We ran r2SCAN+rVV10 on Sc₃Bi₂Sb in Immm, orthorhombic and found that its E_form is -0.95 eV atom⁻¹.
When Sc₆Sn₂O in P3̄m1, trigonal is calculated with DFT (r2SCAN), the E_form is -1.16 eV atom⁻¹.
We ran DFT (r2SCAN) on Sc₃Zn₃Ga in Imm2, orthorhombic and found that its E_form is -0.44 eV atom⁻¹.
We ran DFT (r2SCAN) on CrMn₃Ge in Cm, monoclinic and found that its E_form is -0.07 eV atom⁻¹.
We ran DFT (r2SCAN) on Al₂VS₄ in C2/m, monoclinic and found that its E_form is -1.25 eV atom⁻¹.
We ran DFT (r2SCAN) on BaSrMgIn in F-43m and found that its E_form is -0.31 eV atom⁻¹.
We ran DFT (r2SCAN) on Sc₂ZnGa₈ in P4/mmm, tetragonal and found that its E_form is -0.31 eV atom⁻¹.
When DyPSeS₃ in P1̄, triclinic is calculated with r2SCAN+rVV10, the E_form is -1.16 eV atom⁻¹.
We ran r2SCAN+U+rVV10 on CrH2Cl6 in C2/c and found that its E_form is -0.79 eV atom⁻¹.
We ran DFT (r2SCAN) on CaTa₂O₆ in P4₂/mnm, tetragonal and found that its E_form is -3.22 eV atom⁻¹.
When CoMn₂Te₄ in C2/m, monoclinic is calculated with DFT (r2SCAN), the E_form is -0.33 eV atom⁻¹.
We ran DFT (r2SCAN) on La₂RuIr₃P₄ in P4̄m2, tetragonal and found that its E_form is -1.16 eV atom⁻¹.
We ran DFT (r2SCAN) on La₃YbCu₂O₈ in P4mm, tetragonal and found that its E_form is -2.80 eV atom⁻¹.
When Zr₂BiTe in P2₁/c, monoclinic is calculated with r2SCAN+rVV10, the E_form is -0.73 eV atom⁻¹.
When Fe₄RhPd₅ in C2/m, monoclinic is calculated with DFT (r2SCAN), the E_form is -0.12 eV atom⁻¹.
When Y₂Ru₂Ir₃B₄ in Fmmm, orthorhombic is calculated with DFT (r2SCAN), the E_form is -0.76 eV atom⁻¹.
We ran r2SCAN+rVV10 on C₂₄H₄₆Cl₂P₂Pd in P1̄, triclinic and found that its E_form is -0.20 eV atom⁻¹.
We ran DFT (r2SCAN) on RaSr5O6 in C2/m and found that its E_form is -2.87 eV atom⁻¹.
We ran r2SCAN+rVV10 on C₆H₈AgBrN₂ in P2₁/c, monoclinic and found that its E_form is -0.11 eV atom⁻¹.
When Ca₆As₂NS in P2₁/c, monoclinic is calculated with DFT (r2SCAN), the E_form is -1.40 eV atom⁻¹.
We ran DFT (r2SCAN) on CeP₂O₇ in P2₁2₁2₁, orthorhombic and found that its E_form is -2.79 eV atom⁻¹.
When Y₃Mg₂Ag₃ in Immm, orthorhombic is calculated with DFT (r2SCAN), the E_form is -0.22 eV atom⁻¹.
When Hf6CoGa2 in P-62m is calculated with DFT (r2SCAN), the E_form is -0.39 eV atom⁻¹.
We ran r2SCAN+U+rVV10 on KAgVBr₆ in C2, monoclinic and found that its E_form is -0.97 eV atom⁻¹.